Simulation summary

| compound | space group | case | measured | theory | remark | result |
|---|---|---|---|---|---|---|
| L21 AlRu2Ti | - | - | - | r2SCAN | - | electron-phonon coupling constant λ 0.519; electrons' mean free path at 300 K 3.937 nm |
| ZnSr2Ge3 | Cm, #8 | - | - | PBEsol | doubtful | electron-phonon coupling constant λ 0.291; electrons' mean free path at 300 K 7.268 nm |
| Ag3Ir | Pm-3m, #221 | - | - | PBEsol | - | electron-phonon coupling constant λ 0.260; electrons' mean free path at 300 K 11.25 nm |
| Ti2MoSn | Ama2 | - | - | PBEsol | doubtful | electron-phonon coupling constant λ 0.964; electrons' mean free path at 300 K 0.910 nm |
| CoCuIn3 | P3m1 | +3% biaxial strain in the (11-20) plane | - | PBEsol | - | electron-phonon coupling constant λ 0.179; electrons' mean free path at 300 K 13.70 nm |
| CuCdPt2 | P4mm, #99 | - | - | r2SCAN | - | electron-phonon coupling constant λ 0.243 |
| Al7Cu | Fm-3m, #225 | fixed AgAl7 cell | - | r2SCAN | - | electron-phonon coupling constant λ 0.503; electrons' mean free path at 300 K 11.49 nm |
| Zr2NbCN | C2 | - | - | PBEsol | - | electron-phonon coupling constant λ 0.275; electrons' mean free path at 300 K 6.888 nm |
| VTiGe2Si2 | F222, #22 | - | - | r2SCAN | - | electron-phonon coupling constant λ 0.215; electrons' mean free path at 300 K 13.68 nm |
| Ga2AuMgBa | Imm2, #44 | - | - | r2SCAN | - | electron-phonon coupling constant λ 0.472; electrons' mean free path at 300 K 6.290 nm |
| WV | Pm-3m, #221 | - | - | PBEsol | - | electron-phonon coupling constant λ 0.417; electrons' mean free path at 300 K 10.66 nm |
| ordered TiSi0.5Ge0.5 | Amm2, #38 | - | - | r2SCAN | - | electron-phonon coupling constant λ 0.154; electrons' mean free path at 300 K 12.22 nm |
| rock-salt NbC | - | biaxially strained by -1% in the (110) plane | unstrained NbC (Fm-3m): electron–phonon coupling constant = 0.72 | PBEsol | - | electron-phonon coupling constant λ 0.777; electrons' mean free path at 300 K 4.366 nm |
| HfMoB2 | Amm2 | - | - | r2SCAN | - | electron-phonon coupling constant λ 0.123; electrons' mean free path at 300 K 24.74 nm |
| ordered Ta0.5Nb0.5Co3 | Fm-3m, #225 | biaxially strained by +3% in the (110) plane | - | PBEsol | - | electron-phonon coupling constant λ 0.217; electrons' mean free path at 300 K 7.392 nm |
| ordered Hf0.5Ti0.25Zr0.25N | P2/m, #10 | fixed Hf2TiNbN4 cell | - | PBEsol | - | electron-phonon coupling constant λ 0.666; electrons' mean free path at 300 K 5.225 nm |
| SbRh3 | Pm-3m, #221 | fixed VRh3 cell | - | PBEsol | - | electron-phonon coupling constant λ 0.155; electrons' mean free path at 300 K 13.23 nm |
| Mo2TiB4 | Immm, #71 | - | - | r2SCAN | - | electron-phonon coupling constant λ 0.448; electrons' mean free path at 300 K 7.867 nm |
| CuAsS | Pmn21, #31 | - | - | r2SCAN | - | electron-phonon coupling constant λ 0.506; electrons' mean free path at 300 K 6.244 nm |
| ordered Ti0.5Hf0.5Si | Pmc21, #26 | - | - | PBEsol | - | electron-phonon coupling constant λ 0.131; electrons' mean free path at 300 K 15.50 nm |
| ScIrSn | F-43m | - | - | r2SCAN | - | electron-phonon coupling constant λ 1.198; electrons' mean free path at 300 K 2.159 nm |
| Nb2WTaC4 | Pmm2, #25 | fixed TaWMo2C4 cell | - | r2SCAN | - | electron-phonon coupling constant λ 0.939; electrons' mean free path at 300 K 2.440 nm |
| W3Mo | Cmmm | - | - | PBEsol | - | electron-phonon coupling constant λ 0.305; electrons' mean free path at 300 K 15.30 nm |
| Cu4PtMg | F-43m, #216 | - | - | r2SCAN | - | electron-phonon coupling constant λ 0.262; electrons' mean free path at 300 K 11.00 nm |
| A15 PtTi3 | - | - | - | r2SCAN | - | electron-phonon coupling constant λ 0.754; electrons' mean free path at 300 K 1.511 nm |
| W3VCN3 | Pmm2, #25 | - | - | r2SCAN | - | electron-phonon coupling constant λ 0.531; electrons' mean free path at 300 K 5.522 nm |
| Ta3ZrC4 | Cmmm, #65 | - | - | r2SCAN | - | electron-phonon coupling constant λ 0.781; electrons' mean free path at 300 K 4.395 nm |
| SnPdMgLi | F-43m, #216 | - | - | PBEsol | - | electron-phonon coupling constant λ 0.287; electrons' mean free path at 300 K 15.30 nm |
| SnAgSc2 | Fm-3m, #225 | - | - | PBEsol | doubtful: two programs disagree under PBEsol | electron-phonon coupling constant λ 0.440 |
| Ca2Al2In | Immm | on the lattice of Ca2Zn2In | - | r2SCAN | - | electron-phonon coupling constant λ 0.525; electrons' mean free path at 300 K 5.795 nm |
| fcc Pd | - | biaxially strained by +1.6% in the (110) plane | - | PBEsol | - | electron-phonon coupling constant λ 0.348; electrons' mean free path at 300 K 7.395 nm |
| W5Al | Cmmm | - | - | r2SCAN | - | electron-phonon coupling constant λ 1.460; electrons' mean free path at 300 K 2.880 nm |